Calculated properties

| Formula | Symmetry | Theory | Theoretical band gap E_g [eV] |
|---|---|---|---|
| InAlSb2 | P3m1 | GW (G0W0@PBE) | 0.86 |
| Cd2H2O3 | P-3m1 | QSGW | 3.16 |